First-principles data

Within LDA, HfCu2Te3 (P2_1/m) is found to have a DOS near EF (about ±0.4 eV) of 0.136 states/eV per atom.
Within r²SCAN, MoTiV2S8 (Pmm2) is found to have a DOS near EF (about ±0.4 eV) of 0.375 states/eV per atom, a spin polarization near the Fermi level of 21.64 % and a largest single-site spin moment (m_max) of 0.886 Bohr magnetons.
Within r2SCAN+rVV10, Ta4BaC6 (P4/mmm) is found to have a DOS near EF (about ±0.4 eV) of 0.489 states/eV per atom.
Within WC, G-phase Al12Mn is found to have a DOS near EF (about ±0.4 eV) of 0.294 states/eV per atom.
Within OFR2, Mo3PtS7Te (Pm) (+2.4% uniaxial strain along [100], other dimensions held) (remark: doubtful: the average over energy may be far from the value at the Fermi level itself, and can even change the other way) is found to have a DOS near EF (about ±0.4 eV) of 0.159 states/eV per atom.
Pt2VTa5 (P-4m2) (no spin) was studied in WC, where its DOS near EF (about ±0.4 eV) equals 1.054 states/eV per atom.
Within v2-sregTM, Hf9Mg2CaN3 (P-3m1) is found to have a DOS near EF (about ±0.4 eV) of 0.609 states/eV per atom.
Ni2MnAs (P4/mmm) (-0.8% biaxial strain in the (001) plane) was studied in PBEsol, where its DOS near EF (about ±0.4 eV) equals 0.612 states/eV per atom, its largest single-site spin moment (m_max) equals 2.843 Bohr magnetons, its energy difference ΔE with respect to the unstrained lattice equals 1.176 meV/atom and its mean in-plane normal stress in the tension-positive convention equals -2.090 GPa.
Within r²SCAN, MoCaO3 (I4/mcm) (on the lattice of SrMoO3) is found to have a DOS near EF (about ±0.4 eV) of 0.492 states/eV per atom.
GaAlSc6O (P4_2/mmc) was studied in OFR2, where its DOS near EF (about ±0.4 eV) equals 0.988 states/eV per atom.
Within r²SCAN, Ni2Si (Pnma) (-1.5% biaxial strain in the (100) plane) is found to have a DOS near EF (about ±0.4 eV) of 0.367 states/eV per atom and a mean in-plane normal stress in the tension-positive convention of -4.902 GPa.
VCoSi (Pnma) (+1.8% shear strain between [100] and [010]) was studied in EV93, where its DOS near EF (about ±0.4 eV) equals 0.715 states/eV per atom.
Within BEEF-vdW, Ni7PdPtFe3 (Pmmm) (+5.4% shear strain between [010] and [001]) is found to have a DOS near EF (about ±0.4 eV) of 0.936 states/eV per atom, a spin polarization near the Fermi level of -64.00 % and a largest single-site spin moment (m_max) of 2.986 Bohr magnetons.
Within LDA, Hf5S6Te4 (P3m1) is found to have a DOS near EF (about ±0.4 eV) of 0.273 states/eV per atom.
Sn4Cu4La3 (I-43m) was studied in MS1, where its DOS near EF (about ±0.4 eV) equals 0.584 states/eV per atom.
Within r²SCAN, Co2Cu2Ni (P-1) is found to have a DOS near EF (about ±0.4 eV) of 0.725 states/eV per atom, a spin polarization near the Fermi level of -61.57 % and a largest single-site spin moment (m_max) of 1.997 Bohr magnetons.